Calculated properties

At the ωB97M-V/SMD//B3LYP-D4 level, Si–Si scission by HF2⁻(aq) at SiF-Si in the Si(100) cluster model (dimer backbond, H-terminated Si9 cage) (3 further explicit waters, etchant at 1 mol/L, an alternative to the lowest path found, associative path) (remark: this method missed its lab check; rough, as a constrained structure stands in for a saddle) shows a ΔG‡(25 °C, largest rise from reactants or any earlier minimum) of 70.2 kJ/mol.
At the PBE0-D3(BJ) on r2SCAN+rVV10 geometries level, one CO2 molecule in amorphous SiO2 of low density (at one cell's bottleneck, in a ring of 9 Si and 9 O atoms, centred 2.34 Å from the nearest atom of the undisturbed glass, closest contact C to O 2.56 Å) (remark: not checked against measurements; the glass is a bond-switching model) shows a gas permeation barrier, taken as the maximum insertion energy along the easiest path through the glass with respect to the free gas of 0.46 eV and a diffusion energy barrier ΔE_diff (top of the easiest pathway through the glass, with the lowest-energy site as zero) of 0.83 eV.
According to RPBE//rev-vdW-DF2, the reaction CH3CH2CH2CH3* → CH3CH2CH2CH2* + H* on Al/Ni-terminated NiAl(110) has an E_TS − E(gas-phase reactant) of 1.86 eV.
According to HSE06, an O atom (bonded to 3 Al at 1.77 to 1.93 Å; 3.1 Å from the defect's centre; 3.2 Å into the amorphous Al2O3 from the interface) at an O vacancy with added F (charge +1; 0.9 Å into the amorphous Al2O3 from the interface) in a stack of a-Al2O3/β-Ga2O3(-201) (remark: one small model of the interface; the glass has partly ordered) has a ground-state O partial charge from intrinsic atomic orbitals of -0.88 e.
According to rev-vdW-DF2//r2SCAN+rVV10, the reaction MoOF4 → MoF4* + O* at a full inhibitor layer of acetic acid (bound by AcOH → C2H3O2* + ½ H2; 7.4 per nm²), less one molecule per cell, on clean tungsten (110) surface (1.48 nm² cell) (remark: not checked against measurements; the inhibitors move aside, over an unknown barrier) has an apparent barrier (transition state vs. separated reactants) of -0.98 eV, a ΔE‡ (from the adsorbed state) of 0.02 eV, a change in transition-state energy due to the inhibitor (inhibited − uninhibited, most favorable site on each) of 2.61 eV and an adsorbed-product state energy with respect to the isolated reactants of -1.37 eV.
According to PBEsol ΔSCF on r2SCAN+rVV10 geometries, a Cl atom (in Cl4Ta; bonded to Ta) of reacted TaCl5 (split into Cl4Ta (on In and O) and Cl (on Ga)) on am-InGaZnO4 with a surface OH concentration of 6.9 per nm² (coverage 0.86 per nm²) (remark: not checked against measurements; one small patch, and a learned potential made the glass; the surface is metastable, as it has a lower form; other products may be lower) has a Cl 2p3/2 binding energy minus the mean 2p3/2 binding energy of the inequivalent Cl atoms bonded to Ta in gaseous TaCl5 of -3.00 eV.
According to PBE0-D3(BJ)/SMD//B3LYP-D4, the aqueous oxidation of the Si-As bond of Si(OH)3-AsH2 (a cluster model of arsenic-doped silicon) by HO2⁻ (3 further explicit waters, etchant at 1 mol/L, multistep oxidation) (remark: this method missed its lab check) has a ΔG‡(25 °C, largest rise from reactants or any earlier minimum) of 43.2 kJ/mol and a log₁₀(k_TST/s⁻¹) per bond (25 °C, [etchant] = 1 M) of 5.2.
At the RPBE//rev-vdW-DF2 level, H loss from SiH2N(C(CH3)(NCH3))(CH3)* to give SiHN(C(CH3)(NCH3))(CH3)* + H* on the Ru(10-15) facet (remark: the top lies below the separated reactants or products) shows an intrinsic activation energy of the surface step, from the adsorbed reactant of -0.01 eV.
At the GGA-PBEsol level, H (interstitial) at the (111) Al3Sc // (0001) Ru coincidence interface (one solute atom per 0.87 nm², matched at 3:13 surface cells, rotated by 16.1°, Ru strained by 2.7% and 2.7%) (remark: not checked against measurements; an idealized interface, with no sites tried inside the Ru) shows an interstitial segregation energy from bulk Al3Sc at the lowest-energy segregation site (negative if exothermic) of -0.65 eV.
At the r2SCAN+rVV10 level, wurtzite Ga0.75Sc0.25N containing 2.08 at.% lutetium relative to total cations (stress-free, one quasi-random Ga35Sc12LuN48 cell) shows an average Z*_Born(N) for directions perpendicular to c of -2.78 e and a mean Z*_∥(N), parallel to c of -2.93 e.
According to RPBE + defect scattering theory, the point defect Sb_Al in scandium trialuminide (Al3Sc) (space group Pm-3m, cubic) (remark: not checked against measurements) has a residual resistivity increase per at.% of defects, dilute limit of 3.18 μΩ cm per at.%.
At the r2SCAN-D4//ωB97X-D3(BJ) level, neutral loss of NH3 on electron ionization of gaseous YCl3(NH3) (products: YCl3⁺ + NH3 + 2 e⁻) (remark: not checked against measurements) shows a thermodynamic threshold energy at 0 K of 11.78 eV.
According to DD-PBE0 on HSE06 geometries, the point defect Cu_Si in 4H-carborundum (space group P6_3mc, hexagonal) (4H polytype, charge 0, spin 3/2, on the hexagonal site of Si, about C3v symmetry, nucleus: C with 3 Si at 1.86 Å and 1 Cu at 2.02 Å, 2.02 Å from the atom with the most spin) has a ¹³C isotropic hyperfine parameter a_iso of 19.6 MHz, a ¹³C anisotropic hyperfine parameter b (A∥ = a + 2b) of 10.8 MHz and a ∫(ρ↑ − ρ↓) dV over the atom's Voronoi cell of 0.379 electrons.
At the LDA on r2SCAN+rVV10 geometries level, the Ti(0001)/w-GaN(0001)/Ti(0001) junction in short circuit (8 cation planes thick, hcp Ti strained to fit the film, single domain) (remark: the same calculation in HSE06 missed its lab check; an electrode reconstructed; an interface reacted; carriers spilled into the film in r2SCAN+rVV10, so barriers and fields reflect a pinned band edge, not the interface; in GaN, electron barriers came out too high and hole barriers too low) shows an electron Schottky barrier height with polarization pointing away from the interface of -0.12 eV, a Φ_n (P pointing toward the interface) of 1.05 eV, a hole barrier height for polarization directed away from the interface of 2.06 eV and a hole injection barrier at the electrode to which the polarization points of 0.89 eV.
At the LAK ΔSCF on r2SCAN geometries level, a random atom in a-InGaO (In:Ga = 1:1) (defect-free) (remark: not checked against measurements; a learned potential made the glass) shows a Ga 2p core-level shift (CLS) averaged over 8 sites and referenced to the mean Ga binding energy in the defect-free film of 0.05 eV, a Ga 2p core-level shift (CLS) from the mean Ga 2p BE of the defect-free film, minimum across 8 sites of -0.34 eV, a Ga 2p core-level shift (CLS) from the mean Ga 2p BE of the defect-free film, maximum across 8 sites of 0.30 eV, a 1σ scatter in ΔE_B(Ga 2p) over 8 sites of 0.22 eV, a ΔE_B(Ga 2p) relative to the Ga average in the defect-free film (mean of the 5 sites coordinated to 4 O) of 0.18 eV and a ΔE_B(Ga 2p) relative to the Ga average in the defect-free film (mean of the 3 sites coordinated to 5 O) of -0.17 eV.
At the transition-state theory on RPBE//r2SCAN+rVV10 level, the reaction Si2H6(g) + H* → SiH3* + SiH4(g) (exchange with a surface group; the molecule's Si atom gives one of its own H atoms to the leaving group, and takes the surface's) at a surface Si atom on H-covered Si0.5Ge0.5(001)-2×1, strained to the lattice of Si (−2.0%) (2.36 nm² cell) (remark: not checked against measurements; one random arrangement of the alloy) shows a base-10 logarithm of the per-site rate (s⁻¹, per free site) of barrier crossing from the gas at 1 Torr and 400 °C of -12.3, a base-10 logarithm of the per-site rate (s⁻¹, per free site) of barrier crossing from the gas at 1 Torr and 600 °C of -8.9, a base-10 logarithm of the per-site rate (s⁻¹, per free site) of barrier crossing from the gas at 1 Torr and 800 °C of -6.7 and a base-10 logarithm of the per-site rate (s⁻¹, per free site) of barrier crossing from the gas at 1 Torr and 1000 °C of -5.1.
According to r2SCAN-D4//ωB97X-D3(BJ), the gas-phase dissociative electron attachment e⁻ + GaMe2(O2CH) → GaMe2 + O2CH⁻ (remark: not checked against measurements) has a thermodynamic threshold energy at 0 K of 1.57 eV.
According to r²SCAN, the point defect Pt_Ge in germanium (Ge) (net spin 1 μB at charge +1 and 0 μB at charge 0) (remark: the spin is unsure) has a configuration-coordinate difference ΔQ between the q = +1 and q = 0 equilibrium geometries of 3.04 amu^½ Å and a largest single-atom relaxation between charge states +1 and 0 of 0.11 Å.
At the r2SCAN-D4//ωB97X-D3(BJ) level, gaseous Ru(C2Me2)(CO)4 (name: (2-butyne)tetracarbonylruthenium) (remark: not checked against measurements) shows an ionisation energy (vertical) of 8.08 eV, an ionization energy (adiabatic) of 7.25 eV, an electron affinity (adiabatic, anion in loosely held pieces) of 1.13 eV and an anion VDE (anion is a weakly bound complex of fragments) of 2.60 eV.
According to r2SCAN-D4/SMD//B3LYP-D4, the wet-etch reaction in which aqueous HF2⁻ cleaves the Si-O bond of SiF3-OPO(OH)2 (a molecular model of phosphosilicate glass) (3 further explicit waters, etchant at 1 mol/L, associative path) (remark: this method missed its lab check; the change with temperature is unreliable) has a log₁₀(k_TST/s⁻¹) per bond (80 °C, [etchant] = 1 M) of 7.6.
According to r²SCAN, a solute Co atom at the [1-10] symmetric tilt CSL boundary Σ27(115) in fcc Cu (substituting for Cu 2.6 Å from the boundary plane, one solute atom per 1.00 nm²) (remark: this method missed its lab check) has a segregation energy relative to a substitutional site in bulk Cu (negative = favorable segregation) of 0.01 eV.
At the r²SCAN level, N on O's site in amorphous In-Zn oxide (In:Zn = 1:2) (at an O site originally bonded to Zn at 1.92 Å, Zn at 1.99 Å, Zn at 2.08 Å, In at 2.10 Å) (remark: a learned potential made the glass; not checked against measurements, and a related check on crystals missed; one site in one model) shows a reaction energy for filling the oxygen vacancy with ½N2 (charge state 0 → -1, Fermi level at the CBM, negative if favorable) of 1.18 eV and a reaction energy for filling the oxygen vacancy with ½N2 (charge state +2 → -1, Fermi level at the CBM, negative if favorable) of 1.96 eV.
According to LAK on r2SCAN geometries, an O atom (bonded to 2 Ga and 1 Zn; 3.44 Å from the defect) at interstitial H (charge +1; as a hydroxyl; nearest metals Zn at 2.5 Å, In at 2.7 Å, Zn at 2.8 Å, Ga at 3.0 Å and Zn at 3.0 Å) in amorphous In-Ga-Zn-O (In:Ga:Zn = 1:3:2) (remark: such values missed their lab check; a learned potential made the glass) has a NQCC C_Q for ¹⁷O of 3.91 MHz.
According to r2SCAN+rVV10, a C atom (bonded to 3 F and C) of intact adsorbed CF3COOH on clean α-Al2O3(0001) surface (coverage 0.73 per nm²) (remark: at best metastable, as a reacted form is lower; a bond of the surface opens) has a shortest C–F bond length of 1.30 Å, a longest C–F bond length of 1.49 Å, a C–C bond length of 1.56 Å and a height z (z = 0 at the top heavy atom of the adsorbate-free surface) of 2.5 Å.
At the rev-vdW-DF2 level, SiHCl on Mo(321) shows a shortest Si–Mo bond length between adsorbate and surface of 2.52 Å, a shortest H–Mo bond length between adsorbate and surface of 1.87 Å, a d(Si–H) in the adsorbate of 1.70 Å and a d(Si–Cl) in the adsorbate of 2.14 Å.
At the GGA-PBEsol level, layered hexagonal (held flat) Al0.67Sc0.33N with La on 8.33% of the cation sites (clamped to the wurtzite phase's (0001) plane at +1% biaxial strain, one quasi-random Al28Sc16La4N48 cell) (remark: not checked against measurements) shows a lattice parameter a of 3.367 Å and a unit-cell dimension along the c axis of 4.599 Å.
At the RPBE-D3//r2SCAN+rVV10 level, SiF4 adsorbed on chlorinated monoclinic HfO2(-111), with 2.3 terminal Cl and 6.9 bridging Cl per nm² (coverage 0.76 per nm², intact) (remark: not checked against measurements) shows an E_ads (negative for stable adsorption) of -0.22 eV.
According to r2SCAN-D4//ωB97X-D3(BJ), the gas-phase dissociative electron attachment e⁻ + ZrCp2Me2 → ZrCpMe2⁻ + Cp (remark: not checked against measurements; a ground state's spin is unsure) has a thermodynamic threshold energy at 0 K of 3.87 eV.
At the ωB97M-V//ωB97X-D3(BJ) level, the gas-phase dissociation Ta(NtBu)(NMe2)3⁻ → Ta(NMe2)3 + NtBu⁻ (remark: not checked against measurements; the ion is at best metastable) shows an energy of dissociation at 0 K of 5.54 eV.
According to HSE06, V_In–H complex near the a-Al2O3/a-In3GaZn2O8 interface (2.3 Å into the amorphous In3GaZn2O8 from interface 1) (remark: one site in one model; includes a wider rearrangement of the stack; the passivant doesn't stay bonded at the defect; its depth differs with its charge; not checked against measurements) has an E_b (positive if bound) vs. interstitial H 5.3 Å into amorphous In3GaZn2O8, E_F at the valence band maximum of amorphous In3GaZn2O8 of -0.96 eV.
At the r2SCAN+rVV10 level, an isolated H adatom on single-layer WSe2 (remark: this method missed its lab check on barriers) shows an adatom migration barrier for hopping in the most favourable direction of 1.367 eV.
At the r²SCAN level, a Zn atom (bonded to 4 O; 2.63 Å from the defect) at interstitial H (charge -1; as a hydroxyl; nearest metals Zn at 2.4 Å, Zn at 2.4 Å, Zn at 2.6 Å, Zn at 2.6 Å and Zn at 3.3 Å) in amorphous Ga-Zn oxide (Ga:Zn = 1:5) (remark: such values missed their lab check; a learned potential made the glass; it may ionize in a larger cell; metals trap two of the electrons, and in HSE06 such forms are almost never as stable as charge +1; includes a lasting rearrangement of the glass) shows a ⁶⁷Zn quadrupolar coupling constant C_Q of -19.8 MHz and a quadrupolar asymmetry of 0.46.